First-principles data

| crystal | method | log10 of the forward rate constant in s⁻¹ (200 °C) | log10 of the forward rate constant in s⁻¹ (300 °C) | log10 of the forward rate constant in s⁻¹ (400 °C) | log10 of the backward rate constant in s⁻¹ (300 °C, per site at unit coverages) |
|---|---|---|---|---|---|
| MoN* dissociation to Mo* and N* on the Mo(110) surface | harmonic transition-state theory on RPBE//rev-vdW-DF2 | 7.9 | 8.8 | 9.4 | 8.2 |